First-principles data

When CaNb₂O₆ in C2/m is calculated with PBEsol, the Debye temperature derived from elastic moduli is 470.4 K.
We ran r2SCAN on RbInS₂ in R-3m and found that its Debye temperature derived from elastic moduli is 267.3 K.
We ran PBEsol on V4CoNi3Si4 in Pmm2 and found that its Debye temperature derived from elastic moduli is 479.3 K.
When MgZn₃S₂Se₂ in Pmm2 is calculated with r2SCAN, the Debye temperature derived from elastic moduli is 307.5 K.
When RuSi₂ in P4/mmm is calculated with r2SCAN, the Debye temperature derived from elastic moduli is 583.5 K.
When Pd2Sb in Cmc21 is calculated with PBEsol, the Debye temperature derived from elastic moduli is 266.2 K.
We ran r2SCAN on Cd₃MgSe₄ in R3m and found that its Debye temperature derived from elastic moduli is 195.7 K.
When MgZrTe₂ in P6₃/mmc is calculated with r2SCAN, the Debye temperature derived from elastic moduli is 280.7 K.
When SiN in Pnnm is calculated with r2SCAN, the Debye temperature derived from elastic moduli is 826.8 K.
When BiSF in P63mc (on the lattice of BiSeF) is calculated with rev-vdW-DF2, the Debye temperature derived from elastic moduli is 146.6 K.
When NbNi₅ in C2/m is calculated with PBEsol, the Debye temperature derived from elastic moduli is 465.7 K.
When Al₅GaP₅As in Pmm2 is calculated with GFN1-xTB (tight binding), the Debye temperature derived from elastic moduli is 428.3 K.